r2SCAN+rVV10 run on ZnInAlO₄ [Imma], Cd-for-In substitution, substituted fraction x = 1/4 finished: calculated width of the largest electronic gap close to E_F = 2.185 eV, calculated occupied-unoccupied gap = 0.000 eV
HSE06@PBE run on t-ZrO₂, neutral Zr vacancy defect, supercell size: 24 atoms finished: calculated width of the largest electronic gap close to E_F = 3.424 eV, calculated occupied-unoccupied gap = 1.607 eV, total magnetization of the cell = 4 μB, largest local magnetic moment (spin contribution) = 0.411 μB; vs lab value: undoped ZrO2 (tetragonal, P42/nmc): band gap 5.8 eV
r2SCAN run on willemite-II Si₃N₄ [I4̄3d], neutral N self-interstitial, supercell size: 56 atoms finished: calculated width of the largest electronic gap close to E_F = 2.660 eV, calculated occupied-unoccupied gap = 1.275 eV; vs lab value: undoped Si3N4 (amorphous): band gap 5.0 eV (approximate value)
PBE0 run on KLaTi₂O₆ [P4/mmm], Cl-for-O substitution (site 3 of 3), with 8.33% chlorine (remark: doubtful) finished: calculated width of the largest electronic gap close to E_F = 3.151 eV, total magnetization of the cell = 0.000 μB, largest local magnetic moment (spin contribution) = 0.000 μB
r2SCAN+rVV10 run on Al4TeSeS2 [P3m1] finished: calculated width of the largest electronic gap close to E_F = 0.819 eV, calculated occupied-unoccupied gap = 0.819 eV
LDA run on YScAl4N6 [Cm], C substituting for N (next to 2 Al), 8.33% C finished: calculated width of the largest electronic gap close to E_F = 1.691 eV, calculated occupied-unoccupied gap = 0.016 eV
PBEsol run on GeSi₂O₆ [C2] finished: calculated width of the largest electronic gap close to E_F = 4.691 eV, calculated occupied-unoccupied gap = 4.691 eV
PBEsol run on Zn₅S₃SeTe [Imm2], neutral Zn vacancy defect (site 2 of 5), supercell size: 30 atoms finished: calculated width of the largest electronic gap close to E_F = 0.275 eV, calculated occupied-unoccupied gap = 0.275 eV
PBE run on 4H-SiC [P6₃mc], neutral C vacancy defect (site 2 of 2), supercell size: 32 atoms finished: calculated width of the largest electronic gap close to E_F = 0.618 eV, calculated occupied-unoccupied gap = 0.000 eV; vs lab value: undoped SiC (4H, P63mc): band gap 3.23 eV (300 K)
HSE06 run on RbKH₂ [R3̄m], neutral H self-interstitial, supercell size: 28 atoms finished: calculated width of the largest electronic gap close to E_F = 2.720 eV, calculated occupied-unoccupied gap = 1.151 eV, total magnetization of the cell = 1 μB, largest local magnetic moment (spin contribution) = 0.035 μB
HSE06 run on cinnabar (HgS) [P3221], As substituting for S, 1 in 12 (remark: doubtful) finished: calculated width of the largest electronic gap close to E_F = 1.143 eV; vs lab value: undoped HgS (P3121): band gap 2.1 eV (red form)
PW91 run on GeSi3O8 [Cmmm], Sb substituting for Si (site 2 of 2), 8.33% Sb finished: calculated width of the largest electronic gap close to E_F = 2.631 eV, calculated occupied-unoccupied gap = 0.000 eV
SCAN run on rutile MgF₂ [P4₂/mnm], neutral interstitial H, supercell size: 24 atoms (remark: doubtful) finished: calculated width of the largest electronic gap close to E_F = 3.232 eV; vs lab value: undoped MgF2 (P42/mnm): band gap 12.2 eV
LDA run on Cu₃TeS₃Cl [R3m], Se-for-Cl substitution, substituted fraction x = 1/4 finished: calculated width of the largest electronic gap close to E_F = 0.447 eV, calculated occupied-unoccupied gap = 0.000 eV
PBE0 run on GeSiO₄ [Cmmm] finished: calculated width of the largest electronic gap close to E_F = 5.872 eV, calculated occupied-unoccupied gap = 5.872 eV
PBEsol run on MgInAlO₄ [R3m], neutral Mg-on-Al antisite defect, supercell size: 28 atoms finished: calculated width of the largest electronic gap close to E_F = 2.699 eV, calculated occupied-unoccupied gap = 0.000 eV
HSE06 run on Fe₂Se₃O₉ [P6₃/m] (remark: not the ground state) finished: calculated width of the largest electronic gap close to E_F = 2.941 eV, calculated occupied-unoccupied gap = 2.941 eV, largest local magnetic moment (spin contribution) = 4.226 μB
HSE06@PBE run on calcite-type AlBO₃, P-for-O substitution, with 4.17% phosphorus finished: calculated width of the largest electronic gap close to E_F = 2.249 eV, calculated occupied-unoccupied gap = 2.212 eV, total magnetization of the cell = 1 μB, largest local magnetic moment (spin contribution) = 0.301 μB
PBEsol run on InAl₄Sb₅ [P1], neutral Al vacancy defect (site 3 of 4), supercell size: 30 atoms finished: calculated width of the largest electronic gap close to E_F = 0.437 eV, calculated occupied-unoccupied gap = 0.000 eV
r2SCAN run on Cd2Sn2AsP3 [C2], Al substituting for Cd, 1 in 8 finished: calculated width of the largest electronic gap close to E_F = 0.552 eV, calculated occupied-unoccupied gap = 0.000 eV
PBE run on SrZrO3 [Pnma], Pb substituting for Sr, 1 in 8 finished: calculated width of the largest electronic gap close to E_F = 3.485 eV, calculated occupied-unoccupied gap = 3.485 eV
revTPSS run on InF3 [R-3c], neutral O interstitial, 32-atom cell finished: calculated width of the largest electronic gap close to E_F = 2.703 eV, calculated occupied-unoccupied gap = 2.703 eV; vs lab value: undoped InF3 (R-3c): band gap 8.2 eV
PBE run on calcite-type ScBO₃ [R3̄c], Ge-for-B substitution, substituted fraction x = 1/8 finished: calculated width of the largest electronic gap close to E_F = 2.601 eV, calculated occupied-unoccupied gap = 0.395 eV
PBE0@PBE run on W₃MoSe₈ [Pmm2], S-for-Se substitution (site 3 of 4), substituted fraction x = 1/16 finished: calculated width of the largest electronic gap close to E_F = 1.934 eV, calculated occupied-unoccupied gap = 1.934 eV